First-principles data

Compound; System; Theory; Remark; log10 of the net rate per site in s⁻¹ at 250 °C, for this reaction in the absence of competing ones; log10 of the net rate per site in s⁻¹ at 400 °C, for this reaction in the absence of competing ones; log10 of the net rate per site in s⁻¹ at 550 °C, for this reaction in the absence of competing ones
a-SiO2 (4.1 OH/nm²); "reaction O-H* + MoCl5 → O-MoCl4* + HCl at a full inhibitor layer of butanoic acid (bound by nPrCOOH + OH* → C4H7O2* + H2O; 3.4 per nm²), less one molecule per cell,, in-plane cell area 1.45 nm², pressure of the gas 10 Pa"; transition-state theory on optB88-vdW//r²SCAN+rVV10; "not checked against measurements; an unconfirmed saddle; one patch of a glass that a learned potential made; the separated products may be too high; the slab has a lower form; with estimated vibrations"; 2.7; 2.0; 1.5